Simulation summary

Crystal; Case; Method; Bond length from Hf to the ligand's O on N [Å]; Bond length from Hf to the ligand's carbonyl O [Å]; Minimum hafnium–oxygen bond length to an OH ligand [Å]; Hf–OH bond length (max) [Å]; Shortest Hf–OH2 bond length [Å]; Hf–H2O bond length (max) [Å]
aqueous [Hf(C2H4NO2)(OH)3(H2O)2]; "distorted pentagonal bipyramidal, singlet, ligand bound by 1 O on N and 1 carbonyl O, protonated at amide N; ligand, in any protonation state: acetohydroxamate"; B3LYP-D4/C-PCM with no outer waters; 2.208; 2.273; 2.030; 2.084; 2.326; 2.373